compound; symmetry; system; functional; remark; result
bare (110) surface of In0.5Ga0.5As; -; "etch step *AsH + HCl(g) → Cl (on 1 In) + *AsH-H (HCl splitting its H-Cl bond; once the site has reacted with 1 HCl), 1.46 nm² supercell"; rev-vdW-DF2//r2SCAN+rVV10; "not checked against measurements; a barrierless path may exist; the alloy is an ordered stand-in"; "activation barrier relative to the adsorbed reactants 0.83 eV; energy of the transition state with respect to the infinitely separated reactants 0.13 eV; reverse activation energy 0.52 eV"
gas-phase ligand exchange Pt(acac)2 + AlI3 → Pt(acac)I + Al(acac)I2; -; acac: acetylacetonate; ωB97X-D3(BJ); -; "length of the newly formed Pt–I bond in the first product 2.49 Å; Pt-I Mayer BO (bond formed, product 1) 1.05; charge on Pt in the first product from Hirshfeld population analysis 0.19 e; new Al–O bond length in the second product 1.80 Å; Mayer bond index for the Al-O bond formed in the second product 1.59; Hirshfeld partial charge q(Al) in the second product 0.38 e"
bare (-111)-oriented monoclinic ZrO2 surface; -; ordered monolayer of C6H6O (R-OH → RO* + H*, R = phenyl, H* on a surface anion); rev-vdW-DF2; "not checked against measurements; a small difference, which magnifies errors"; reaction energy per additional molecule as coverage goes from 2.25 to 4.51 nm⁻² (negative if favourable) -1.0 eV
amorphous LaAlO3; -; reaction La-O + H2 → La-H + H-O of one molecule with one La-O bond, at one 2.68 Å bond picked as typical, with the attacked La bonded to 6 O, and the leaving O to 1 Al and 3 La at angles of 92°, 100° and 141° to the bond; rev-vdW-DF2 on r2SCAN+rVV10 geometries; "not checked against measurements; a learned potential made the glass; other bonds change too; the search is unsure in glasses with a metal"; energy of the molecular precursor state relative to the gas-phase molecule plus the empty glass 0.94 eV
adsorbate-free Ag(111) surface; -; ordered monolayer of the phosphonic acid C7H9O3P (R-PO(OH)2 → RPO3H* + ½ H2, R = benzyl); BEEF-vdW on rev-vdW-DF2 geometries; "not checked against measurements; a small difference, which magnifies errors"; "reaction energy per additional molecule as coverage goes from 3.47 to 3.97 nm⁻² (negative if favourable) -1.0 eV; reaction energy per additional molecule as coverage goes from 3.97 to 4.63 nm⁻² (negative if favourable) -0.8 eV"
amorphous SiO2 with 4.1 F/nm²; -; etch step (*O)2SiF2 + Cl(g) → (*O)SiClF2 + *O• (Cl• breaking the Si-O back bond, from the Si side), four-coordinate silicon site, initial bond distances 1.56 and 1.58 Å to fluorine, 1.60 and 1.61 Å to oxygen, 1.45 nm² cell; r2SCAN+rVV10; "one patch of a glass that a learned potential made; one site of one small amorphous model; the surface is metastable, as it has a lower form"; bond length of the newly formed Si–Cl bond in the product state 2.00 Å
Al1 N1; P63mc; struck Al lattice atom, wurtzite (B4), 4-fold coordinated by N, 192-atom box at 0 K, initial momentum tilted about 3° from [000-1] and 69° from the bond vector toward a neighbor, with the N atom 3.1 Å ahead lying 0.2 Å off the recoil axis; r2SCAN molecular dynamics; "not checked against measurements; from the kinematics of one head-on collision with a free atom"; "minimum xenon ion kinetic energy to reach the recoil threshold for any stable defect 180 eV; electron beam energy threshold for any lasting displacement damage 731 keV"
single cesium adatom on suspended monolayer PtS2 (1T polytype) without defects; -; -; rev-vdW-DF2 on r2SCAN+rVV10 geometries; the same calculation in r2SCAN+rVV10 missed its lab check; "binding energy at the most stable site, relative to the free atom (positive = bound) 2.17 eV; saddle-point energy for permeation relative to the free atom 5.74 eV"
rhombohedral BaTiO3; R3m; Ru on Ba's site; r2SCAN with HSE06 band edges; a further charge may be stable; highest stable defect charge state 4 e
Y-doped tetragonal (P42/nmc) HfO2 with Y on 6.25% of cation sites and compensating vacancies on 1.56% of O sites; -; coherent with the (111) plane of the polar phase at +2% biaxial strain, in its own most stable orientation, one SQS supercell (Hf30Y2O63); DFT (LDA); "the same calculation in r2SCAN+rVV10 missed its lab check; the tetragonal cell is distorted, and is tetragonal only on average"; energy difference from the polar Pca2_1 film, E − E_film(Pca2_1) 4.5 meV per formula unit
4H-SiC; -; Si on the C site next to a Mg dopant on a Si site, 4H polytype, charge -1, C3v symmetry, local vibrational mode: the 2nd highest of 4, mostly of atoms other than the defect's Mg, 2-fold degenerate, in a phonon gap; HSE06 at r2SCAN's lattice; its lab check passed, but had no case like this; mode frequency (harmonic) 711 cm^-1
ordered Hf0.5Zr0.5O2; Pc; Mg dopant on a Hf site next to a La dopant on a Hf site, polar orthorhombic phase, Hf and Zr in alternate (001) planes, charge 0, spin 1/2, about C1 symmetry, nucleus: Zr with 7 O at 2.04 to 2.30 Å, 2.1 Å from the atom with the most spin; DFT-HSE06; "a lower, rearranged state exists; the isotropic part is numerically unsure by about 3 MHz; the isotropic part lacks core polarization"; "zirconium-91 principal hyperfine coupling (smallest in magnitude) 8.01 MHz; ⁹¹Zr principal hyperfine coupling constant of intermediate magnitude 9.10 MHz; ⁹¹Zr hyperfine interaction tensor eigenvalue of greatest magnitude 10.3 MHz"
P21/c HfO2 with 6.25% of the cations replaced by Tm, charge-balanced by O vacancies at 1.56% site concentration; -; relaxed lattice parameters and positions (zero stress), one Hf30Tm2O63 SQS, no configurational averaging; DFT (LDA); "not checked against measurements; 4f levels left out"; calculated E_gap (counting any defect levels) 3.52 eV
amorphous In-Ga-Zn-O (In:Ga:Zn = 1:1:4); -; "Zn atom (bonded to 4 O and 1 H; to 5 O without the defect; 1.69 Å from the defect) at an O vacancy holding one H (charge -1; as H on metal; the missing O was bonded to 1 Ga and 2 Zn; nearest metals Ga at 1.6 Å, Zn at 1.7 Å, Zn at 2.3 Å, Zn at 3.1 Å and Zn at 3.2 Å)"; HSE06 on r2SCAN geometries; "such values missed their lab check; a learned potential made the glass; metals trap two of the electrons, and in HSE06 such forms are almost never as stable as charge +1"; ⁶⁷Zn NMR quadrupolar coupling parameter C_Q -27.9 MHz
Zn4SeS3; P-43m; Si on Zn's site, an ordered alloy; DD-RSH-CAM; a charge may not be stable; "(0/-1) thermodynamic transition level above the valence band edge 3.68 eV; (0/-1) thermodynamic transition level below the conduction band edge 0.03 eV"
one additional Ar atom incorporated in an amorphous TiN matrix; -; avg. over cells, w/o ZPE; DFT-r2SCAN; "not checked against measurements; the glass itself settled at a site, which makes this unsure; a most stable site has a host atom moved to another place, and a lower one may have been missed; leaves out a cell with no converged saddle; for H in metallic glasses such barriers are mostly above the measured ones; a learned potential made the glass"; energy barrier to diffusion E_diff 5.33 eV